GaAlN2 (P3m1), neutral Al interstitial, 36-atom cell, from the pure elements / PET-OMat-S (machine-learned potential) / E_f: 6.53 eV
rhombohedral Bi1 Sb1 Se3 (R3m) / rev-vdW-DF2 / formation enthalpy: -0.33 eV per atom
monoclinic Ni1 S4 Zn1 (P2_1/c), (010) facet, thickness t = 11.4 Å / DFT-LDA / calculated Eg: 0.00 eV
tetragonal Al2 Y3 (P4_2/mnm), (100) facet, thickness t = 4.1 Å / SevenNet-0 (machine-learned potential) / surface energy σ: 1.00 J m-2
tetragonal B2 Fe2 Y1 (I4/mmm), (100) facet, thickness t = 3.6 Å / DFT (PBE) / surface energy σ: 2.18 J m-2
rhombohedral Al1 In1 O3 (R-3) / HSE06@PBE / calculated maximum bandgap in the neighbourhood of the Fermi energy: 4.272 eV / calculated E_gap (HOMO-LUMO): 4.272 eV
CsCl-type MnHg, neutral mercury vacancy, 32-atom supercell, Hg-rich conditions / DFT (PBE) / E_f: 0.91 eV
Pt3 S5 Se1, nanosheet / revPBE / calculated Eg: 1.74 eV
Mo4 S1 Se3 Te4, nanosheet / DFT (PBEsol) (remark: doubtful) / electron affinity χ: 4.30 eV
Pt1 Se2 Te2 Ti1, nanosheet / DFT-LDA (remark: doubtful) / ionisation energy: 5.02 eV
HfMoCN (P3m1) / DFT (PBE) / DOS near EF (about ±0.2 eV): 0.355 states/eV per atom / average Fermi velocity: 3.575 10⁵ m/s
C49 HfGe2, (001) facet, thickness t = 5.6 Å / DFT (PBEsol) / vacuum work function: 4.30 eV